Within HISS, SrAl6Zn4 in P-6m2 is found to have a theoretical band-gap energy of 0.00 eV.
Zr2W2N3 in C2/m, No. 12 (+1.6% [100] uniaxial strain) was studied in BLYP, where its theoretical band-gap energy equals 0.00 eV.
Within HSE06, Au2Sn2Te3 in Cmce, No. 64 is found to have a theoretical band-gap energy of 0.00 eV.
Hf2ZrV3N6 in P-62m, No. 189 was studied in r²SCAN, where its theoretical band-gap energy equals 0.00 eV.
TaW3Se8 in P-6m2 was studied in HSE06+D3(BJ), where its theoretical band-gap energy equals 0.00 eV.
ScAl2B5N8 in P3m1 was studied in r2SCAN+D3(BJ), where its theoretical band-gap energy equals 0.00 eV.
Cu4Cd3PbBi4 in P-43m was studied in PBEsol+D3(BJ), where its theoretical band-gap energy equals 0.00 eV.
Cs2NaVClF5 in I4mm, No. 107 was studied in r²SCAN, where its theoretical band-gap energy equals 1.16 eV.
Within HSE06, CoPb in C2/m, No. 12 is found to have a theoretical band-gap energy of 0.00 eV.
Within HSE06, InGa4P2As3 in Imm2, No. 44 is found to have a theoretical band-gap energy of 1.46 eV.
Within HSE06, CuAlS2 in R-3m, No. 166 is found to have a theoretical band-gap energy of 2.55 eV. As measured, CuAlS2 (chalcopyrite, I-42d) has a band gap of 3.49 eV (300 K, direct, electroreflectance).
Within GW (G0W0 from PBEsol), rock-salt CdTe ((111) in-plane biaxial strain of +1.5%) is found to have a theoretical band-gap energy of 0.00 eV. When unstrained CdTe (F-43m) is measured, the band gap is 1.5 eV (bulk).
CaGe4O9 in C2, No. 5 was studied in GW (G0W0 from r2SCAN), where its theoretical band-gap energy equals 5.79 eV.
Within HSEsol, Co4PdCu in P-6, No. 174 is found to have a theoretical band-gap energy of 0.00 eV.
Within PBEsol, BaCeFe2O6 in P4/mmm, No. 123 (remark: doubtful) is found to have a theoretical band-gap energy of 0.00 eV.
Within r²SCAN, a sheet of In2O is found to have a theoretical band-gap energy of 0.00 eV.
Within DD-r2SCANH, LiAg2SbSe4 in P-42m, No. 111 is found to have a theoretical band-gap energy of 2.11 eV.
Within r2SCAN-L, Ba3P2O2S6 in P-3m1, No. 164 is found to have a theoretical band-gap energy of 2.33 eV.
YTa3O9 in Pnma, No. 62 was studied in HSE06, where its theoretical band-gap energy equals 4.31 eV.
PtAu2AgIn2 in R3m, No. 160 (at 4.5 GPa) was studied in r2SCAN+SOC, where its theoretical band-gap energy equals 0.00 eV.
Within HSE06, In2AsBi in I-42d is found to have a theoretical band-gap energy of 0.00 eV.
CoNi3 in P-6m2, No. 187 ((0001) in-plane biaxial strain of +0.5%) was studied in r²SCAN, where its theoretical band-gap energy equals 0.00 eV.
Within HSE06, La5Lu3Sb8 in R-3m, No. 166 is found to have a theoretical band-gap energy of 0.00 eV.
Within HSE06, AgInS2 in R-3m, No. 166 is found to have a theoretical band-gap energy of 1.03 eV. When AgInS2 (chalcopyrite, I-42d) is measured, the band gap is 1.88 eV (300 K, direct).
As4GeS8 in F-43m, No. 216 (at 4.5 GPa) was studied in HSE06, where its theoretical band-gap energy equals 1.47 eV.
LaY3Ag4O4 in I4mm, No. 107 was studied in HSE06, where its theoretical band-gap energy equals 0.00 eV.
Within HSE06+D3, ZrTiSnS6 in R3, No. 146 ((0001) in-plane biaxial strain of -1%) is found to have a theoretical band-gap energy of 1.31 eV.
Within LDA, CsCl-type RhIn ((110) biaxial strain, ε∥ = +1%, ε⊥ = 0) is found to have a theoretical band-gap energy of 0.00 eV.
BaLaS2H in P4/nmm, No. 129 was studied in HSE06, where its theoretical band-gap energy equals 0.86 eV.
Within HSE06, Rb2Au6SnGe in R3m is found to have a theoretical band-gap energy of 0.25 eV.
Co2AlSi in Fm-3m, No. 225 (FM) was studied in GW (G0W0 from PBE), where its theoretical band-gap energy equals 0.00 eV.
Within PBEsol, Ce2HfO6 in P-3m1, No. 164 (-2% [0001] uniaxial strain) is found to have a theoretical band-gap energy of 1.75 eV.